First-principles data

monoclinic hafnium(IV) oxide (P21/c, no. 14), Si–Ti complex (SiHf–TiHf), charge +1, spin 1/2, about C1 symmetry, nucleus: O with 3 Hf at 2.07 to 2.18 Å and 1 O at 2.16 Å, 2.16 Å from the atom with the most spin by PBEsol on HSE06 geometries (remark: a lower, rearranged state exists) → ¹⁷O isotropic hyperfine coupling constant -50.4 MHz, anisotropic part b of the ¹⁷O hyperfine interaction (A∥ = a_iso + 2b) -68.2 MHz, eQV_zz/h at the ¹⁷O nucleus -5.76 MHz, Voronoi atomic spin population ρ 0.431 electrons
theta-Al2O3 (C2/m), Ga on Al's site next to Hf on Al's site, charge 0, spin 1/2, on the Al site with 4 O at a mean 1.77 Å and the Al site with 6 O at a mean 1.93 Å, about C1 symmetry, nucleus: O with 1 Al at 1.79 Å, 1 Ga at 1.87 Å and 1 Hf at 2.02 Å, 2.02 Å from the atom with the most spin by DFT-HSE06 (remark: this charge is never the stable one) → ¹⁷O isotropic hyperfine coupling constant -71.8 MHz, anisotropic part b of the ¹⁷O hyperfine interaction (A∥ = a_iso + 2b) -14.6 MHz, eQV_zz/h at the ¹⁷O nucleus -2.39 MHz, η 0.17, Voronoi atomic spin population ρ 0.104 electrons, local s-channel spin population (PAW-sphere projection) 0.008 electrons